DFT results

We ran vdW-DF-C09 on monoclinic barium metatantalate (BaTa₂O₆) (#12) and found that its E_form is -3.2 eV/atom. When hexagonal Au₅La (#191) is calculated with PBEsol (remark: without LO-TO splitting), the highest optical phonon frequency at Γ is 197 cm^-1. When monoclinic S₈Sn₂TiW (#12) is calculated with r2SCAN-L, the electronic DOS in a window of about ±0.4 eV centered on the Fermi energy is 0.411 states/eV per atom. When tetragonal GeHgK₂Se₄ (#121) is calculated with PBEsol, the compression modulus is 23 GPa. When orthorhombic C₄NbSi₃ (#38) (at 6 GPa) is calculated with PBEsol, the atomic volume is 11 A^3/atom. When rhombohedral CoNi₇ (#166) (on the lattice of Mn7Co) is calculated with r²SCAN (remark: doubtful: a control may not isolate what it is meant to, or may not be quite as described), the magnetic moment is 0.9 μB/atom. We ran HSE06+D3 on monoclinic Br₃CF₃Ge (#12) (at 2 GPa) and found that its lattice parameter a is 11.89 Å, its cell parameter along the b axis is 9.038 Å, its cell parameter along the c axis is 6.414 Å, its mass density is 3.675 g cm⁻³, its mean nearest-neighbour (NN) spacing is 1.766 Å and its shortest C–neighbor distance in the first coordination shell is 1.338 Å. We ran r2SCAN+D3(BJ) on rhombohedral GaSbSe₂Te (#160) (at 4 GPa) and found that its volume strain εV is -7.979 %. We ran PET-MAD-S 1.6 (machine-learned potential) on tetragonal Al₂CaIn₂SrTe₈ (#89) and found that its compression modulus is 26 GPa. When monoclinic Ge₄PdPt₃ (#6) is calculated with OFR2 (remark: doubtful: it includes the strain energy of another functional's geometry), the E_form is -0.5 eV/atom. When Zr5MoSi4 (P4/m) is calculated with PBEsol, the atomic volume is 17 A^3/atom. We ran AM05 on cubic ordered Mg₀.₅Zn₀.₅Pt₃ (#225) (-2.4% biaxial strain in the (111) plane, other dimensions held) and found that its calculated energy band gap is 0.0 eV.